DFT results

Ge1 O6 Ta1 Y1 [P-31m, #162]
functional: DFT-PBEsol
remark: doubtful
harmonic average of the effective mass of holes over crystal directions: 3.900 m_e

C4H6O2 [P21/c]
functional: r2SCAN+D3(BJ)
calculated minimum direct band gap: 3.802 eV

Ga3 Ge2 Ni1 Sc3 [P-62m, #189]
functional: vdW-DF-cx
ΔEf: -0.73 eV per atom

Au1 Ge1 Sb1 [F-43m, #216], under uniaxial strain of +1% in the [110] direction
functional: DFT-HSE06
density of states within about 0.2 eV of the Fermi energy: 0.190 states/eV per atom
avg. Fermi velocity vF: 9.187 10⁵ m/s

Al2 Ge1 La2 Pb3 [P3m1, #156]
functional: SG4
calculated energy band gap: 0.00 eV

Au1 Cu1 K2 Se2 [C2/m, #12], biaxial ε∥ = +1.5%, (010) plane
functional: DFT-r2SCAN
E_strain: 2.269 meV per atom
avg. in-plane stress (+ = tension): 0.826 GPa

Al3 Ga2 N4 P2 Sc1 [Cm, #8], biaxial ε∥ = +1%, (001) plane
functional: DFT-HSE06
calculated minimum direct band gap: 0.816 eV
E_strain: 1.975 meV per atom
avg. in-plane stress (+ = tension): 2.233 GPa

C2 Ga1 Nb3 [P63/mmc, #194], in the unit cell of W3GaC2
functional: DFT-r2SCAN
average nearest-neighbour interatomic distance: 2.249 Å
avg. 1NN shell distance (Nb site): 2.169 Å

Sr3Ru2S7 [I4/mmm]
functional: DFT-PBEsol
density of states within about 0.4 eV of the Fermi energy: 0.800 states/eV per atom

C3 Si2 [C2/m, #12], under uniaxial strain of +1% in the [100] direction
functional: TASK
calculated energy band gap: 1.33 eV

Co1 Fe4 Ir1 Si2 [P-4m2, #115]
functional: DFT-HSE06
remark: doubtful: it includes the strain energy of another functional's geometry
ΔEf: -0.34 eV per atom

Hf5 Zn3 [P4/mmm, #123], biaxial ε∥ = -1%, (001) plane
functional: DFT-r2SCAN
density of states within about 0.2 eV of the Fermi energy: 0.567 states/eV per atom
avg. in-plane stress (+ = tension): -1.121 GPa

Rn [Fm-3m, #225]
functional: r2SCAN+D3(BJ)
atomic volume: 66.1 A^3/atom

BeFe2Si [P4/mmm]
functional: PET-OMat-S (machine-learned potential)
remark: without LO-TO splitting
ω_max(Γ): 490 cm-1

Cs1 Mg1 Na1 Pb1 [Ama2, #40], under uniaxial strain of +0.75% in the [001] direction
functional: r2SCAN+rVV10
remark: doubtful: the average over energy may be far from the value at the Fermi level itself, and can even change the other way
density of states within about 0.2 eV of the Fermi energy: 0.321 states/eV per atom

Mg1 Pb1 Pd4 Sn1 Y1 [C2/m, #12], under 10 GPa pressure
functional: DFT-r2SCAN
density of states within about 0.4 eV of the Fermi energy: 0.385 states/eV per atom

BaV3O8 [C2/m], -1% biaxial strain in the (001) plane
functional: DFT-PBEsol
calculated energy band gap: 0.00 eV

KCl2 [Fm-3m]
functional: DFT (LDA)
density of states within about 0.2 eV of the Fermi energy: 2.352 states/eV per atom
avg. Fermi velocity vF: 1.795 10⁵ m/s

GaPdMn2N [P4/mmm]
functional: LDA (VWN)
remark: not the ground state
net magnetization: 0.79 Bohr magnetons per atom

Y6PbGe3Si4 [P1]
functional: DFT-r2SCAN
density of states within about 0.4 eV of the Fermi energy: 0.404 states/eV per atom

CH3N3O2S [P-1, #2], ε = +3% along [001], all other strain components zero
functional: r2SCAN+D3(BJ)
E_strain: 0.537 meV per atom
stress along the uniaxial loading direction (positive for tension): 0.488 GPa

CsRbMgI4 [I4mm]
functional: DFT-HSE06
calculated energy band gap: 3.58 eV

Na2CdGeS4 [I-42m]
functional: B1WC
calculated minimum direct band gap: 2.973 eV

Ge2 Pb1 Se2 Te1 [P3m1, #156]
functional: rMS-RPBEl
remark: doubtful
harmonic average of the effective mass of holes over crystal directions: 0.142 m_e

Co1 Mn2 O6 Ta1 [P1, #1]
functional: DFT-PBEsol
net magnetization: 0.20 Bohr magnetons per atom

SnSi5N8 [Pm]
functional: GW (G0W0@r2SCAN)
calculated energy band gap: 5.09 eV

O2 Pb1 [I41/amd, #141], biaxial ε∥ = +1%, (100) plane
functional: DFT-r2SCAN
E_strain: 1.987 meV per atom
avg. in-plane stress (+ = tension): 1.930 GPa

Cd1 F3 Na1 [Pm-3m, #221]
functional: DFT-HSE06
density: 3.771 g/cc
average nearest-neighbour interatomic distance: 2.378 Å
lattice parameter along the a axis: 4.392 Å
average distance from the Na site to its 12 nearest neighbors: 3.106 Å

Co4 Ge2 Si2 Ta3 [Immm, #71], in the unit cell of Zr3Co4Ge2Si2
functional: BLYP
density of states within about 0.4 eV of the Fermi energy: 0.618 states/eV per atom

Ga2 Ge1 Hf6 [P4/mmm, #123]
functional: MACE-MPA-0 (machine-learned potential)
atomic volume: 21.7 A^3/atom

AsNi2GaO6 [R3]
functional: DFT-HSE06
calculated minimum direct band gap: 3.141 eV
harmonic average of the effective mass of holes over crystal directions: 3.031 m_e
maximum local spin moment: 1.725 μ_B

O2 S2 Sb4 Se1 Te1 [P-1, #2], P-1 ordering, 67% unlike pairs
functional: rev-vdW-DF2
atomic volume: 23.7 A^3/atom